First-principles data

DFT-r2SCAN gives tetragonal Ag-Au-Bi compound AgAu6Bi [P4/mmm, no. 123] an interband ε2 at 3 eV of 9.2 and an interband ε2 at 5 eV of 5.8.
DFT-r2SCAN gives La2RhB10 [Pbam] an average partial charge on lanthanum by Bader partitioning of 1.75 e, an average partial charge on rhodium by Bader partitioning of -0.35 e and an average partial charge on boron by Bader partitioning of -0.32 e.